First-principles data

gallium aluminum antimonide (GaAlSb₂) in R3m, #160
functional: HSE06@PBE
calculated Eg: 0.93 eV

wurtzite boron nitride, (112̄0) surface, slab thickness = 7.6 Å
functional: non-SCC DFTB+LJ (tight binding)
calculated Eg: 4.62 eV
observed: bulk BN (hexagonal, P63/mmc): band gap = 5.8 eV (direct)

zirconium, (11-20) film, roughly 8 Å in thickness, outermost Zr sites occupied by Hf
functional: r²SCAN
calculated Eg: 0.00 eV

tungsten molybdenum sulfide (W₂MoS₆) in Cm, #8
functional: GLLB-SC
calculated Eg: 1.42 eV

Al₆Ga₂P₇N in Cm, #8
functional: HSE06@PBE
calculated Eg: 1.30 eV

tantalum titanium silicide (Ta₃Ti₅Si₈) in Pmm2, #25
functional: r²SCAN
calculated Eg: 0.00 eV

PdPt3Hg2Te6 in P-3m1
functional: PW91
calculated Eg: 0.00 eV

delta-niobium nitride
functional: PBEsol
calculated Eg: 0.00 eV
observed: band gap = 0 eV (δ, cubic, a metal, no gap)

ZrGeO4 in I41/a, (001) surface, 10.5 Å film
functional: HSE06
calculated Eg: 5.69 eV

scandium gallium aluminum nitride (ScGaAlN₃) in P3m1, #156
functional: AM05
calculated Eg: 1.29 eV

In₄Se₃S in C2/m, #12
functional: HSE06@PBE
calculated Eg: 1.18 eV

vanadium niobium selenide (VNbSe₄) in P2/m, #10
functional: PBE+D3(BJ)
calculated Eg: 0.00 eV